Computed values

beta-Si3N4 (space group P63/m) (at 4 GPa, started as P63/m) was studied in PBEsol, where its ΔH relative to I-43d equals -62.82 meV/atom.